Calculated properties

According to PET-OMAD-S (machine-learned potential), trigonal MgZn3Se3Te (P3m1) (biaxial ε∥ = -1%, (11-20) plane) has a lowest optical phonon at the zone centre (negative if imaginary) of 35.05 cm⁻¹.
At the DFT-r2SCAN level, Cd2Zn3S2Se3 (Imm2) (+0.5% biaxial strain in the (001) plane) shows a lowest optical phonon at the zone centre (negative if imaginary) of 35.18 cm⁻¹, a mean electronic relative permittivity of 6.128 and a long-wavelength refractive index (mean over directions) of 2.476.